[HSE06] hexagonal La2O3, N_O–N_O pair, charge -1, spin 1/2, on the O site with 6 La at a mean 2.73 Å and the O site with 4 La at a mean 2.39 Å, about Cs symmetry, nucleus: La with 6 O at 2.37 to 2.86 Å and 1 N at 2.39 Å, 5.08 Å from the atom with the most spin (remark: this charge is never the stable one; the isotropic part lacks core polarization): isotropic ¹³⁹La hyperfine coupling a = 21.7 MHz, axial ¹³⁹La hyperfine coupling b (A∥ = a + 2b) = 1.69 MHz